Al1 B2 Bi1 O6 [C2, monoclinic] / SevenNet-0 (machine-learned potential) (remark: doubtful: the cell and its end members may not have kept one structure) / energy of mixing from BiB3O6 and BiAl3O6 in the C2 structure: -43.09 meV/atom